trigonal Br6 Fe1 Ir1 (P-31c) was studied in r2SCAN+rVV10, where its crystallographic density D<sub>x</sub> equals 5.70 g/cm³, its energy above the convex hull of competing phases equals -5 meV per atom and its E<sub>coh</sub> equals 3.19 eV/atom.
orthorhombic P2 S6 Ti1 (Fdd2) was studied in r2SCAN, where its crystallographic density D<sub>x</sub> equals 2.12 g/cm³, its energy above the convex hull of competing phases equals -45 meV per atom and its E<sub>coh</sub> equals 3.93 eV/atom.
Fe3ZrO8 (Immm) was studied in r2SCAN, where its crystallographic density D<sub>x</sub> equals 5.01 g/cm³, its energy above the convex hull of competing phases equals 100 meV per atom and its E<sub>coh</sub> equals 5.44 eV/atom.
Within r2SCAN+rVV10, orthorhombic Cu1 Hf1 K1 S3 (Cmcm) is found to have a crystallographic density D<sub>x</sub> of 5.03 g/cm³, an energy above the convex hull of competing phases of -92 meV per atom and an E<sub>coh</sub> of 4.99 eV/atom.
Within r2SCAN, tetragonal Ca1 Cu4 Zn8 (I4/mmm) is found to have a crystallographic density D<sub>x</sub> of 7.27 g/cm³, an energy above the convex hull of competing phases of 12 meV per atom, an E<sub>coh</sub> of 2.44 eV/atom and an electronic density of states at the Fermi level N(E<sub>F</sub>) of 0.34 per eV per atom.
tetragonal C4 O1 Zr8 (P-4m2) was studied in r2SCAN, where its crystallographic density D<sub>x</sub> equals 6.40 g/cm³, its energy above the convex hull of competing phases equals 72 meV per atom, its E<sub>coh</sub> equals 7.13 eV/atom and its electronic density of states at the Fermi level N(E<sub>F</sub>) equals 0.42 per eV per atom.
cubic In1 O1 Sc3 (Pm-3m) was studied in r2SCAN+rVV10, where its crystallographic density D<sub>x</sub> equals 5.11 g/cm³, its energy above the convex hull of competing phases equals -33 meV per atom, its E<sub>coh</sub> equals 5.26 eV/atom and its electronic density of states at the Fermi level N(E<sub>F</sub>) equals 0.63 per eV per atom.
Within r2SCAN, monoclinic Ag1 Au1 S3 Te1 (P2<sub>1</sub>/m) is found to have a crystallographic density D<sub>x</sub> of 6.27 g/cm³, an energy above the convex hull of competing phases of 21 meV per atom and an E<sub>coh</sub> of 2.96 eV/atom.
Within r2SCAN+rVV10, orthorhombic Ca1 I3 In1 (Cmcm) is found to have a crystallographic density D<sub>x</sub> of 4.57 g/cm³, an energy above the convex hull of competing phases of 14 meV per atom and an E<sub>coh</sub> of 3.13 eV/atom.
Within r2SCAN+rVV10, Rb3Ta(O2)4 (I-42m) is found to have a crystallographic density D<sub>x</sub> of 4.82 g/cm³, an energy above the convex hull of competing phases of 95 meV per atom and an E<sub>coh</sub> of 4.42 eV/atom.
tetragonal Bi1 O1 Se1 (I4/mmm) was studied in r2SCAN+rVV10, where its crystallographic density D<sub>x</sub> equals 8.26 g/cm³, its energy above the convex hull of competing phases equals 46 meV per atom and its E<sub>coh</sub> equals 3.58 eV/atom.
tetragonal Cu2 In1 Y2 (P4/mbm) was studied in r2SCAN, where its crystallographic density D<sub>x</sub> equals 6.61 g/cm³, its energy above the convex hull of competing phases equals -24 meV per atom, its E<sub>coh</sub> equals 4.12 eV/atom and its electronic density of states at the Fermi level N(E<sub>F</sub>) equals 0.80 per eV per atom.